| Formula | System | Functional | Remark | Isotropic ¹⁷⁷Hf hyperfine coupling a [MHz] | Axial ¹⁷⁷Hf hyperfine coupling b (A∥ = a + 2b) [MHz] |
|---|---|---|---|---|---|
| m-hafnium oxide | B interstitial, charge +2, spin 1/2, about C1 symmetry, nucleus: Hf with 7 O at 2.01 to 2.32 Å, 4.5 Å from the atom with the most spin | PBEsol on HSE06 geometries | this charge is never the stable one; the isotropic part lacks core polarization | 27.5 | 1.16 |